DFT results

Calculations on a neutral Mo vacancy (V(Mo)) (site 3 of 3) in Mo3TiHf2N6 (P1, No. 1) (supercell size: 36 atoms, reference: pure elements) with optPBE-vdW (remark: doubtful: it includes the strain energy of another functional's geometry) yield a formation energy of 0.84 eV.
With DFT-r2SCAN, we obtain for a neutral N vacancy (V(N)) (site 2 of 3) in MoHf5N6 (P-6m2, No. 187) (48-atom simulation cell) an average outward movement of the atoms coordinating the defect site of 0.017 Å and a maximum host-atom displacement Δr_max of 0.055 Å.
With DFT-r2SCAN, we obtain for a Cu-on-Si substitution (Cu(Si)) in Sc5Si3 (P63/mcm, No. 193) (sublattice concentration 1/12) a N(E) within ~0.4 eV of E_F of 0.683 states/eV per atom.
With DFT-r2SCAN, we obtain for AgKF6(11-20) surface (R-3m, No. 166) (3.8 Å thick film) a surface energy σ of 0.12 J m⁻².